Computed values

crystal  symmetry  method  net magnetization [μ_B/atom]
IrTe₂  #58  vdW-DF-cx  0.0
Be₃Sn₂P₄Se  #1  r²SCAN  0.0
Cs₃In₂GaSb₁₂  #5  r²SCAN  0.0
NaSbSe₂  #15  r²SCAN  0.0
MgPdAs  #216  GGA-PBEsol  0.0
LiCu₄B₁₀C₁₀N₁₀I₅  #1  r2SCAN+rVV10  0.0
HfRhIr₂  #123  r²SCAN  0.0
BaSr3Sb4Se8F4  P1  r2SCAN+rVV10  0.0
K₂In₂BiSb  #12  r2SCAN+rVV10  0.0
NaZnSnAs  #19  r²SCAN  0.0
SiO₂S  #166  r²SCAN  0.0
NaSn₂As₂  #166  r2SCAN+rVV10  0.0
HfTeS  #10  r2SCAN+rVV10  0.0
SnIrTe  #198  r2SCAN+rVV10  0.0
PdPt3Th2Se8  P-1  r2SCAN+rVV10  0.0
Ru2Ir2BeSi2  Pnma  GGA-PBEsol  0.0